Calculated properties

compound  symmetry  theory  ΔE_hull [meV per atom]  volumetric mass density [g/cm3]
orthorhombic AlFeCsF6  Pnma  r²SCAN+U  0.0  4.17